Calculated properties

SeS2 (C2) / rev-vdW-DF2 (remark: doubtful: the cell and its end members may not have kept one structure) / ΔE_mix vs. P3121 S and P3121 Se 23.48 meV per atom